DFT results

crystal  space group  system  functional  remark  result
Sb2SeS2  R-3m, no. 166  mobile holes (h⁺)  r2SCAN + SOC  The undoped crystal's own electrons and holes change the coefficient by 10 μV/K or more up to 10¹⁸ per cm³ at 600 K and up to 10¹⁹ at 900 K, and the second set's often at heavier doping and lower temperature too. Those values, of which some even have their sign reversed, hang on the gap, and on giving electrons and holes the same relaxation time. r2SCAN usually makes a gap too narrow. HSE06 gives these bands a gap of 0.76 eV  thermopower S with 1e+18 carriers/cm³ at 900 K -5 μV/K
SbAsTe3  C2/m, no. 12  -  r2SCAN + SOC  The undoped crystal's own electrons and holes change the coefficient by 10 μV/K or more up to 10¹⁸ per cm³ at 300 K, up to 10¹⁹ at 600 K and up to 10²⁰ at 900 K, and the second set's often at heavier doping and lower temperature too. Those values, of which some even have their sign reversed, hang on the gap, and on giving electrons and holes the same relaxation time. r2SCAN usually makes a gap too narrow. HSE06 gives these bands a gap of 0.35 eV  Seebeck coefficient α without doping (second most conductive axis, T = 600 K) 72 μV/K; Seebeck coefficient α without doping (second most conductive axis, T = 900 K) -45 μV/K
GdYO2Br2  P4mm, no. 99  -  r2SCAN + SOC  -  mL(Gd) with spins along the c direction 0.017 μB; local orbital moment on Gd for spin quantisation along the a axis 0.015 μB
Mn3Nb(PO4)6  R3, no. 146  -  HSE06  -  calculated VBM–CBM gap 0.2 eV
a-Te76Se18In6  -  -  r2SCAN with HSE06's shift  -  calculated Tauc gap 0.625 eV
Tb3Os  Pnma, no. 62  189Os Mössbauer resonance  r²SCAN  -  osmium nuclear quadrupole coupling e²Qq 10.13 mm/s; Vzz at the Os nucleus 14.2 ×10²¹ V/m²; η of the EFG at Os 0.02
Nd2(C3H2O6)3·6H2O  R32, no. 155  -  r2SCAN+rVV10  -  O c-axis RMS displacement at 298 K 0.153 angstrom; root mean square atomic displacement (O, ⊥ c, 298 K) 0.149 angstrom
BaRuV2O8  C2/m, no. 12  -  r²SCAN  -  E_VBM − E_VBM(opposite spin) 0.59 eV; opposite-spin CBM relative to the overall CBM 1.33 eV